1. pristine TiN(100), tricarbonyl(trimethylenemethane)ruthenium adsorbed on a full inhibitor layer of 1,3-diisopropylimidazol-2-ylidene (bound by IiPr → C9H15N2* + ½ H2; 1.7 per nm²), less one molecule per cell,, supercell area 1.78 nm², p_gas = 10 Pa: transition-state theory on rev-vdW-DF2//r2SCAN+rVV10 (remark: not checked against measurements; with estimated vibrations) log10 of the equilibrium fractional coverage by the intact molecule, ignoring reactions (250 °C) -6.0
2. OH-terminated amorphous HfO2 (6.7 OH nm⁻²), H2O adsorbed on a full inhibitor layer of 1-hexyne (bound by BuCCH + OH* → C6H9* + H2O; 5.0 per nm²), simulation cell cross-section 1.19 nm²: rev-vdW-DF2//r2SCAN+rVV10 (remark: r2SCAN+rVV10 missed its lab check on layers' densities and losses; one patch of a glass that a learned potential made; the reference surface relaxed to a lower form) molecular adsorption energy (negative if bound) -0.81 eV